| formula | space group | system | method | remark | surface energy per unit area [J/m²] | lab value |
|---|---|---|---|---|---|---|
| MoBe | Cmcm | (021) surface | r2SCAN meta-GGA | - | 3.36 | - |
| RhB | P6₃/mmc | (101̄1) surface | r2SCAN meta-GGA | - | 2.03 | - |
| MgPd₂Si₂ | I4/mmm | (101) surface | r2SCAN meta-GGA | - | 0.97 | - |
| Ti₂Cu₄Sn₃ | P3m1 | (0001) surface | r2SCAN meta-GGA | - | 0.74 | - |
| Mn3SbN | P-4m2 | (210) surface | r2SCAN meta-GGA | - | 0.96 | - |
| Ta₄CoIr | I422 | (101) surface, spin-paired calculation | r2SCAN meta-GGA | - | 2.87 | - |
| LuNi₂ Laves phase | - | (100) surface, alternative termination, non-spin-polarized | r2SCAN meta-GGA | - | 2.00 | - |
| NbMoB | Cmcm | (151) surface | r2SCAN meta-GGA | - | 3.19 | - |
| ScNi | Cmcm | (111) surface, no spin | r2SCAN meta-GGA | - | 1.46 | - |
| HfZrP | P6₃mc | (101̄0) surface | r2SCAN meta-GGA | - | 1.47 | - |
| Heusler ScNi₂Sn | - | (111) surface, spin-paired calculation | r2SCAN meta-GGA | - | 1.60 | - |
| MgCu₂Si₂ | I4/mmm | (101) surface | r2SCAN meta-GGA | - | 1.05 | - |
| LuRe2 | Fd-3m | (100) surface | r2SCAN meta-GGA | - | 2.88 | - |
| Cu₂InGaTe₄ | I4̄ | (110) surface | r2SCAN meta-GGA | - | 0.36 | - |
| YHf4C5 | I4/m | (310) surface | r2SCAN meta-GGA | - | 1.64 | - |
| VMo₃ | P4/mmm | (110) surface | r2SCAN meta-GGA | - | 3.05 | - |
| Mn₂Fe₂N | P4/mmm | (001) surface | r2SCAN meta-GGA | - | 1.83 | - |
| rock-salt LaSe | Fm-3m | (100) surface | DFT (PBE) | - | 0.46 | - |
| ZrCrSi | Pnma | (101) surface | r2SCAN meta-GGA | - | 2.12 | - |
| ScAgSn | P6₃mc | (101̄3) surface | r2SCAN meta-GGA | - | 1.20 | - |
| CsCl-type LaIn | Pm-3m | (211) surface | r2SCAN meta-GGA | - | 0.87 | - |
| Li₅Nd₄LuSe₂S₈ | P1̄ | (3̄11) surface | r2SCAN meta-GGA | - | 0.48 | - |
| ScNbOs₂ | Fm3̄m | (110) surface | r2SCAN meta-GGA | - | 2.75 | - |
| Bi2OCl2F2 | C2/m | (201) surface | r²SCAN+rVV10 | perhaps lowered by a distortion | 0.20 | - |
| orthorhombic CaCl₂ | Pnnm | (100) surface | r2SCAN meta-GGA | perhaps lowered by a distortion | 0.31 | - |
| LaMgIn | P6₃/mmc | (101̄0) surface | r2SCAN meta-GGA | - | 0.88 | - |
| YPb₂ | Cmcm | (010) surface | r2SCAN meta-GGA | - | 0.73 | - |
| strontiofluorite (SrF₂) | - | (331) surface | r2SCAN meta-GGA | - | 0.58 | SrF2 (fluorite, Fm-3m): surface energy 0.26 J/m² (controlled cleavage) |
| ScOs | Pm-3m | (210) surface | r2SCAN meta-GGA | - | 2.27 | - |
| NbRu₂Be | Fm3̄m | (110) surface | r2SCAN meta-GGA | - | 2.52 | - |
| Zr₂CuSb₃ | P4̄m2 | (001) surface | r2SCAN meta-GGA | - | 0.68 | - |
| Y₃Pb | Pm3̄m | (211) surface | r2SCAN meta-GGA | - | 1.00 | - |